Calculated properties

Compound & Symmetry & Method & Remark & Formation energy per atom [eV atom⁻¹] & measured \\
\hline
Ba$_{2}$LiO$_{2}$Br & R-3m, No. 166 & DFT-r2SCAN & - & -2.51 & - \\
Pb$_{2}$Sn$_{2}$S$_{3}$Te & Pmmm, No. 47 & DFT-PBEsol & - & -0.43 & - \\
CdHg$_{2}$S$_{3}$ & P3m1, No. 156 & DFT-PBEsol & - & -0.35 & - \\
MgLaAg$_{2}$Ga$_{2}$ & P-3m1, No. 164 & r²SCAN+D3(BJ) & - & -0.40 & - \\
In$_{3}$AlP$_{2}$Sb$_{2}$ & P3m1, No. 156 & DFT-HSE06 & - & -0.24 & - \\
Y$_{2}$RuFeZn & Imm2, No. 44 & PET-OMat-S (machine-learned potential) & - & -0.24 & - \\
CuAlSe2 & R3m & HSE06+D3(BJ) & doubtful: it includes the strain energy of another functional's geometry & -0.64 & - \\
Rb2NaInBr4 & P2/m & DFT-r2SCAN & - & -1.69 & - \\
HgS & P4$_{2}$/mnm, No. 136 & DFT-PBEsol & - & -0.17 & HgS (cinnabar, P3121): formation enthalpy -13.9 kcal/mol, or -0.301 eV/atom (red form) \\
Cd$_{5}$HgS$_{4}$Se$_{2}$ & C2, No. 5 & PET-OMat-S+D3(BJ) (machine-learned potential) & - & -0.51 & - \\
HfTaNb & I4mm & DFT-HSE06 & - & 0.08 & - \\
V$_{3}$In & Pm-3n, No. 223 & DFT-HSE06 & - & 0.14 & - \\